DFT results

a single Pd adatom at an A step (with a square microfacet) of Ti(0001) was studied in DFT (PBEsol), where its energy at the step's foot relative to the terrace equals -0.382 eV. a single Ni adatom at a close-packed step of Al(100) was studied in RPBE (remark: the adatom is metastable, as it's lower once it enters or rearranges the surface), where its energy at the step's foot relative to the terrace equals -0.069 eV. a single Mo adatom at a close-packed step of V(110) was studied in DFT (PBEsol) (remark: the adatom is metastable, as it's lower once it enters or rearranges the surface), where its energy at the step's foot relative to the terrace equals -1.095 eV. an individual Ru adatom at the Os(0001) B-step with triangular microfacets was studied in DFT (PBEsol) (remark: functionals disagree on its spin), where its energy at the step's foot relative to the terrace equals -0.735 eV. an individual Mg adatom at the Hf(0001) B-step with triangular microfacets was studied in r2SCAN+rVV10 (remark: the slab's magnetism may be an artefact), where its energy at the step's foot relative to the terrace equals -0.352 eV. an Ir monomer at a close-packed step on Ni(100) was studied in r2SCAN+rVV10 (remark: the adatom is metastable, as it's lower once it enters or rearranges the surface), where its energy at the step's foot relative to the terrace equals -0.383 eV. a Zn monomer at a close-packed step on Ag(100) was studied in DFT (PBEsol), where its energy at the step's foot relative to the terrace equals -0.267 eV. Within DFT (PBEsol), an individual Al adatom at the Zn(0001) B-step with triangular microfacets (remark: the adatom is metastable, as it's lower once it enters or rearranges the surface) is found to have an energy at the step's foot relative to the terrace of -0.689 eV.